{"formula": "tetragonal ZrTa4", "sg": "I4/m, #87", "xc": "DFT (r2SCAN)", "shear modulus G [GPa]": 51.6, "Young modulus [GPa]": 140, "Poisson's coefficient ν": 0.36, "density ρ [g cm⁻³]": 14.3, "bulk modulus B [GPa]": 167, "AU": 0.03}
{"formula": "tetragonal Sr2Mn3Bi2O2", "sg": "I4/mmm, #139", "xc": "DFT (r2SCAN)", "shear modulus G [GPa]": 36.4, "Young modulus [GPa]": 89.8, "Poisson's coefficient ν": 0.23, "density ρ [g cm⁻³]": 7.00, "bulk modulus B [GPa]": 54.2, "AU": 0.27}